Computed values

Br4LiRbZn (P2_1/m)
functional: r²SCAN+rVV10 shifted to the HSE06 gap
n(0): 1.75
high-frequency dielectric constant: 3.08
real refractive index (589 nm): 1.79
double refraction at long wavelengths: 0.029
Δn at 589 nm: 0.031
Abbe number Vd: 35

Cr2GaNa3Se6 (C2/m)
functional: DFT-r2SCAN
mean Na Bader volume: 9.5 Å^3
mean Ga Bader volume: 12.0 Å^3
mean Cr Bader volume: 10.9 Å^3
mean Se Bader volume: 31.6 Å^3